First-principles data

crystal, space group, system, functional, remark, result
tetragonal Al2BiSb, I-42d, "(110) slab, film thickness 4.4 Å", SevenNet-l3i5 (machine-learned potential), -, surface energy 0.36 J/m²
rhombohedral ordered Sr1.5Ca0.5NH, R-3m, -, HSE, -, energy of mixing from Sr2NH and Ca2NH in the Fd-3m structure 13.46 meV/atom
tetragonal Mn3Pt12Ga intermetallic, P4/mmm, -, BLYP, doubtful: it includes the strain energy of another functional's geometry, energy of formation -0.25 eV per atom
tetragonal scandium nickel carbide ScNiC2, P4/nmm, "(100) slab, film thickness 6.7 Å", SG4, -, work function 3.72 eV
trigonal zirconium sulfide Zr2S, P-3m1, "(11-20) slab, film thickness 14.1 Å", r²SCAN, -, density of states within about 0.2 eV of the Fermi level 0.597 states/eV per atom
monoclinic magnesium zinc telluride MgZn2Te3, P21, "Sb(Mg) defect, site fraction 1/4", r²SCAN, -, lattice constant a 6.332 Å; lattice constant b 6.209 Å; lattice constant c 9.838 Å; mean distance from the doped site to its 4 nearest neighbours 3.069 Å; change in volume per atom 1.504 %
monoclinic AgAuCl4 (silver tetrachloroaurate), C2/c, "sheet, 2 ML", HISS+SOC, -, ionization potential 8.43 eV
SnPo, F-43m, "(110) surface, 12.7 Å film", DFT-LDA, -, electron affinity 4.62 eV
CSe3Ta3, -, "neutral V(Ta) defect in a sheet, 28-atom supercell", HSE, -, calculated gap between filled and empty levels 0.000 eV
rhombohedral indium gallium aluminum arsenide In2Ga4AlAs7, R3m, "neutral Al(Ga) defect (site 1 of 4), 56-atom supercell, referenced to the pure elements", MACE-MPA-0 (machine-learned potential), -, defect formation energy -0.27 eV
hexagonal scandium telluride Sc8Te, P-62m, -, GGA-PBEsol, -, density of states within about 0.2 eV of the Fermi level 1.148 states/eV per atom
orthorhombic ordered InP0.5Sb0.5, Ima2, -, HISS+SOC, doubtful: the gap is so narrow that the bands may be crossed or inverted, calculated band gap 0.14 eV
orthorhombic Mg5Pt6Al intermetallic, Immm, "Ni(Pt) defect (13-fold site), site fraction 1/12", r²SCAN, -, substitution energy 1.43 eV
tetragonal cesium silver cadmium telluride CsAgCdTe2, I-4m2, -, PET-OMAD-S (machine-learned potential), -, volume 32.3 Å³ per atom
Ti3VCN3, R3m, -, r²SCAN, -, energy of formation -1.58 eV per atom
trigonal cobalt aluminum cadmium silicide Co6Al5CdSi3, P31m, intermediate defect pair, MACE-MPA-0 (machine-learned potential), -, interaction energy of the pair (negative for attraction) -0.277 eV
tetragonal Cl4Cs2I2Pd, I4/mmm, "K(Cs) defect, site fraction 1/8", HSE, doubtful: it includes the strain energy of another functional's geometry, substitution energy 0.40 eV
hexagonal Ni3Zn4 intermetallic, P63/m, "In(Zn) defect (next to 9 Ni and 3 Zn), site fraction 1/16", HSE, -, density of states within about 0.4 eV of the Fermi level 0.313 states/eV per atom
AuSnSb, F-43m, "neutral Sn-on-Au antisite, 24-atom cell", r²SCAN, -, density of states within about 0.4 eV of the Fermi level 0.343 states/eV per atom
rhombohedral ordered Cs0.5Na0.5PbBr3, R3, "neutral Li(i) defect, 30-atom supercell", DD-PBE0, -, calculated gap between filled and empty levels 2.196 eV; net spin moment of the cell 1 μB; largest spin moment on one atom 0.412 μB
triclinic magnesium molybdenum sulfide MgMo3S4, P-1, "Sb(S) defect (site 3 of 4), site fraction 1/16", GGA-PBEsol, -, substitution energy 2.51 eV
tetragonal yttrium iron germanide YFe2Ge2, I4/mmm, "(100) slab, film thickness 3.9 Å", optB88-vdW, -, density of states within about 0.2 eV of the Fermi level 0.878 states/eV per atom; spin polarisation near the Fermi level -34.96 %; largest spin moment on one atom 1.545 μB
tetragonal SrMgPd2Ga intermetallic, I-4m2, "neutral Sr(i) defect, 25-atom supercell", OFR2, -, density of states within about 0.4 eV of the Fermi level 0.446 states/eV per atom
tetragonal LaIrAl3 intermetallic, I4mm, "(100) slab, film thickness 10.7 Å", BLYP, doubtful: it includes the strain energy of another functional's geometry, surface energy 0.94 J/m²